Computed values

Formula & System & Theory & Remark & Result \\
\hline
polar orthorhombic HfO₂ (space group 29) with cation-site Ca at 3.12% and compensating O vacancies on 1.56% of the O sublattice & single-domain (111) epitaxial film at 0% in-plane biaxial strain, single Hf₃₁CaO₆₃ SQS, 1 ∥ long axis, 3 ∥ polarization defined relative to the fluorite phase & DFT (LDA) & not checked against measurements & elastic constant C11 412 GPa; elastic constant C22 402 GPa; elastic constant C33 394 GPa; elastic constant C23 137 GPa; elastic constant C13 135 GPa; elastic constant C12 167 GPa \\
polar orthorhombic Hf₀.₅Zr₀.₅O₂ (space group 29) with cation-site Ca at 3.12% and compensating O vacancies on 1.56% of the O sublattice & single-domain (111) epitaxial film at +1% in-plane biaxial strain, single Zr₁₆Hf₁₅CaO₆₃ SQS, 1 ∥ long axis, 3 ∥ polarization defined relative to the fluorite phase & DFT-PBEsol & not checked against measurements & elastic constant C11 333 GPa; elastic constant C22 366 GPa; elastic constant C33 366 GPa; elastic constant C23 121 GPa; elastic constant C13 104 GPa; elastic constant C12 131 GPa \\
wurtzite AlN with Sc on 16.7% of the cation sites & (0001) film at 0% biaxial strain, one quasi-random Al40Sc8N48 cell, single domain & DFT (LDA) & not checked against measurements & elastic constant C11 346 GPa; elastic constant C12 152 GPa; elastic constant C13 131 GPa; elastic constant C33 269 GPa; elastic constant C44 106 GPa \\
wurtzite GaN with 12.5% Li and 25% Ti on the cation sublattice & cell and ions relaxed to zero stress, one Ga₃₀Ti₁₂Li₆N₄₈ SQS cell, single ferroelectric domain & r2SCAN+rVV10 & not checked against measurements & elastic constant C11 279 GPa; elastic constant C12 125 GPa; elastic constant C13 105 GPa; elastic constant C33 236 GPa; elastic constant C44 78 GPa \\